RPBE//rev-vdW-DF2 gives Ru(PhEt)(chd) adsorbed on Ru(10-15) precovered with 5.9 CO per nm² (1.69 nm² cell, PhEt: ethylbenzene, chd: 1,3-cyclohexadiene) (remark: the same calculation in rev-vdW-DF2 missed its lab check on clean surfaces; a bond is so stretched that an adsorbate may be little more than its pieces; an adsorbate's ring lies on the surface, and has nearly left its metal) an E_ads (negative if bound) of 0.55 eV.
optB88-vdW//rev-vdW-DF2 gives Ni(dmap)2 adsorbed on Al/Ni-terminated NiAl(110) precovered with 21.9 Ni per nm² (1.64 nm² cell, dmap: 1-dimethylamino-2-propoxide) (remark: the same calculation in rev-vdW-DF2 missed its lab check on clean surfaces) an E_ads (negative if bound) of -3.03 eV.